| compound | space group | functional | result |
|---|---|---|---|
| Ga₂GeTe₄ | I-4, tetragonal | HSE06 | calculated band gap 0.60 eV |
| TiS2 | P63/mmc | r²SCAN+rVV10 | hole mass (in the ab plane) 0.17 m_e; hole mass (along c) 5.9 m_e |
| Ti₂₇CuP₁₆ | Cm, monoclinic | r2SCAN | magnetic moment 0.03 μB/atom |
| La₄Ag₃O₄S₄ | I-42m, tetragonal | r2SCAN | nearest neighbours (La–O) 2.37 Å; nearest neighbours (Ag–S) 2.60 Å |
| LaAg8In3 | P3m1 | r2SCAN | reflectance (450 nm) 71 %; reflectance (550 nm) 73 %; reflectance (633 nm) 75 %; reflectance (650 nm) 76 % |
| RhPSe | Pmn21 | r²SCAN shifted to the HSE06 gap | refractive index at long wavelengths 3.99; electronic permittivity 15.9; refractive index at 589 nm 5.43; birefringence at long wavelengths 0.243; birefringence at 589 nm 0.538; onset of direct absorption at 1 per μm 1.62 eV |
| Sr₂CrO₄Cl | Pbcm, orthorhombic | r²SCAN+U | energy above hull 0.0 meV/atom; density 3.90 g/cm³ |
| C12H24S4 | P21 | r²SCAN + SOC | r2SCAN gap with the coupling 4.46 eV |